- ScFe4P2 (P42/mnm), (100) surface, 10.2 Å film: HSE06 magnetic moment 1.52 μB/atom
- ordered BaSi0.5Ge0.5N2 (I-4, no. 82): MACE-MPA-0 (machine-learned potential) mixing enthalpy with respect to I-42d BaSiN2 and I-42d BaGeN2 0.856 meV/atom
- Rh4CoAl5 (P4/mmm): PBEsol v_t (polycrystal) 3.814 km s⁻¹, elastic-constant Debye temperature T_D 540.4 K
- ordered Hf0.5Zr0.5SSe (P21/m, no. 11), two-dimensional (2D) nanosheet, 2-layer-thick film: PET-OMat-S+D3(BJ) (machine-learned potential) energy of cleavage 0.43 J/m2
- Nb2SnPb3 (Fdd2): PBEsol polycrystalline P-wave velocity 3.798 km s⁻¹, v_t (polycrystal) 2.056 km s⁻¹, elastic-constant Debye temperature T_D 239.5 K
- rh-indium oxide, Li_In, substituted fraction x = 1/12: r2SCAN total spin moment m_s of the cell 2 μ_B, largest atomic spin magnetic moment 0.374 μ_B
- MnAuO3 (P21/m, no. 11): HISS (remark: not the ground state; doubtful) m_h* (harmonic average over directions) 2.514 m0
- ScZr2Ni2(101) surface (P4/mbm, no. 127), 10.4 Å thick layer: HSE06 density of states within about 0.2 eV of the Fermi energy 0.700 states/eV per atom